Computed values

## Er1 Mg1 Ni1 (space group Cmcm, #63)
r²SCAN results
heat of formation: -0.33 eV/atom

## Mn3 O6 W1 (space group R-3, #148), (11-20) surface, on: anion, u: W 0
r2SCAN+U with 0 eV on W results
ΔE_H* (anion site): 0.15 eV

## AgZnInTe3 (space group C2221)
HSE06+D3 results
V/N: 30.6 Å³/atom

## Fe1 Pt1 Sb4 (space group P2_1/c, #14)
r²SCAN results
V/N: 22.3 Å³/atom

## Ta2Cu (space group I4/mcm)
r²SCAN results
calculated E_gap: 0.00 eV

## In1 Se2 Y1 (space group R-3m, #166)
HSE results
calculated E_gap: 1.19 eV

## B6 V5 (space group Cmmm, #65)
GGA-PBEsol results
weighted surface energy of the Wulff shape: 3.716 J/m^2
ECS flatness: 1.02
elongation of the Wulff shape: 1.06
equilibrium morphology sphericity: 0.93
E_f of a 5 nm nanoparticle: -0.636 eV/atom

## Al5 V1 (space group P6_322, #182), (21-30) surface
r²SCAN results
workfunction: 4.15 eV

## CeThN2 (space group R-3m), (10-14) surface
r2SCAN+rVV10 results
workfunction: 2.27 eV

## Al1 Ca16 Mo15 O48 (space group P-1, #2)
r2SCAN+U results
heat of formation: -2.67 eV/atom

## Au2 Rb1 Sb2 (space group C2/m, #12), (20-1) surface
r2SCAN+rVV10 results
workfunction: 2.72 eV

## C2 La1 Li1 N4 (space group P2_1/m, #11), (110) surface
r²SCAN results
surface energy γ: 0.57 J/m^2

## As4 Si1 Sn1 Zn2 (space group I-4, #82), Al substitutional on Zn
a hydrogen-like model (on r2SCAN's band mass) results
remark: a hydrogen-like estimate
donor level below the CBM (HSE06): 0.01 eV
HSE06 trap depth of the deepest defect level, relative to the nearest band edge: 0.01 eV

## CaCoO2 (space group Cmcm)
r²SCAN results
V/N: 12.3 Å³/atom

## Ge1 In2 Te1 (space group I-42d, #122), (110) surface
RPBE results
remark: on (110), next to In and Te
dissociative adsorption barrier of gas-phase H2 (RPBE): 1.27 eV
RPBE transition-state energy for H2 dissociation: 1.27 eV
RPBE dissociative adsorption energy of H2 (adjacent fragments): 1.01 eV

## Cd1 Cu2 S2 Sn1 Te2 (space group C2, #5)
r²SCAN results
V/N: 25.4 Å³/atom

## Cu1 In1 Mo2 O8 (space group C2/c, #15)
r²SCAN results
crystal density: 6.04 g/cm3
signed distance to the hull of all other phases (positive above): -3 meV atom⁻¹
cohesion energy: 5.22 eV/atom

## In1 Rh2 (space group Pnma, #62)
r²SCAN results
G-modulus: 67 GPa
modulus of elasticity in tension: 180 GPa

## Li1 O4 Si1 Tm1 (space group Pnma, #62)
r²SCAN results
remark: 4f moments left out
total magnetic moment per atom: 0.00 μ_B/atom

## Ge3 Y5 (space group P6_3/mcm, #193)
revTPSS results
crystal density: 5.57 g/cm3
Fermi-level density of states: 0.52 per eV per atom
expt.: density = 5.57 g/cm³ (Mn5Si3 type, X-ray diffraction)

## BeP2 (space group C2/c), (11-1) surface
r²SCAN results
VBM depth below vacuum: 5.17 eV

## Eu2Y (space group I4/mmm)
r2SCAN+rVV10 results
max. atomic moment: 7.25 μ_B
saturation magnetisation μ_0M_s: 0.00 T
absolute spin polarisation at the Fermi level: 0.00 %
energy change from FM to the most stable non-FM ordering: -57 meV per magnetic atom

## Bi1 N1 Pr2 (space group P4/nmm, #129)
r²SCAN results
G-modulus: 24 GPa
modulus of elasticity in tension: 64 GPa

## C3 Hf1 Zr2 (space group P-3m1, #164), (10-12) surface
BEEF-vdW, on RPBE's structures results
adsorption energy ΔE_H calculated with the BEEF-vdW functional: -0.48 eV